Computed values

At the HSE level, a Be dopant on a Si site paired with a B dopant on a Si site (Be_Si–B_Si) in 4H-SiC (4H polytype, charge 0, spin 1/2, on the hexagonal site of Si and the hexagonal site of Si, about C1 symmetry, nucleus: C with 4 Si at 1.89 to 1.93 Å, 3.06 Å from the atom with the most spin) (remark: the cell is far too small for this state) shows a ¹³C Fermi contact term a of 3.08 MHz, a b(¹³C) (where A∥ = a + 2b) of 3.63 MHz, a N↑ − N↓ in the atom's Voronoi cell of 0.032 electrons, a PAW-sphere s spin population of the atom of 0.001 electrons and an integrated p spin density inside the atomic PAW sphere of 0.020 electrons. At the DD-PBE0 on HSE06 geometries level, substitutional O paired with substitutional Ge (O_C–Ge_C) in diamond (C) (charge -1, spin 1/2, about C1 symmetry, nucleus: C with 3 C at 1.47 to 1.55 Å and 1 Ge at 2.24 Å, 2.94 Å from the atom with the most spin) shows a ¹³C Fermi contact term a of 31.8 MHz, a b(¹³C) (where A∥ = a + 2b) of 5.36 MHz and a N↑ − N↓ in the atom's Voronoi cell of 0.044 electrons. According to DD-PBE0 on HSE06 geometries, C on O's site next to La on Hf's site in HfZrO4 (space group Pc) (polar orthorhombic phase, Hf and Zr in alternate (001) planes, charge 0, spin 1/2, on the O site with 2 Hf and 2 Zr at a mean 2.19 Å, about C1 symmetry, nucleus: C with 1 O at 1.40 Å, 2 Zr at 2.15 to 2.59 Å, 1 Hf at 2.17 Å and 1 La at 2.58 Å, part of the defect and with the most spin) (remark: this charge is never the stable one) has a ¹³C Fermi contact term a of 33.9 MHz, a b(¹³C) (where A∥ = a + 2b) of 54.7 MHz and a N↑ − N↓ in the atom's Voronoi cell of 0.587 electrons.